[rev-vdW-DF2] H elimination from adsorbed COH to adsorbed CO on Si-terminated ZrSi2(021) (lattice axes c < a < b): transition-state O–H bond length for the bond being broken = 1.25 Å, imaginary frequency of the transition state (magnitude, rigid slab) = 1261 cm⁻¹, transition-state net Bader charge of the adsorbate = -1.38 e, ZPE correction to the forward barrier = -0.16 eV
[rev-vdW-DF2] the reaction H2O* → OH* + H* on Ru(0001) precovered with 1.9 chd per nm², 1.59 nm² cell, chd: 1,3-cyclohexadiene: transition-state O–H bond length for the bond being broken = 1.43 Å, imaginary frequency of the transition state (magnitude, rigid slab) = 1147 cm⁻¹, transition-state net Bader charge of the adsorbate = -0.41 e, ZPE correction to the forward barrier = -0.20 eV